Simulation summary

crystal, case, method, remark, energy to desorb the etch product [eV]
SrF2(111) surface, "reaction Sr(HCOO)* + F* → Sr vacancy + SrF(HCOO)(g) at a top Sr atom (originally bonded to 7 F), periodic surface cell, 1.29 nm² in area", ωB97M-V//r2SCAN+rVV10, not checked against measurements, 6.27
SnF4(001) surface, "reaction Sn(C2H5)4* → Sn vacancy + Sn(C2H5)4(g) at a top Sn atom (originally bonded to 6 F), periodic surface cell, 1.65 nm² in area", HSE06-D3(BJ)//r2SCAN+rVV10, "not checked against measurements; a ligand is more a radical than an anion; a state is an ion pair, not a neutral adsorbed molecule; a state may be metastable; its electronic state is in doubt", 0.36
clean In2O3(111) slab with the bixbyite structure, "reaction InCl3(THF)2* + 3 H* (on O) → In vacancy holding 3 H + InCl3(THF)2(g) at a top In atom (originally bonded to 5 O), periodic surface cell, 1.78 nm² in area", HSE06-D3(BJ)//r2SCAN+rVV10, not checked against measurements; a state may be metastable, 2.99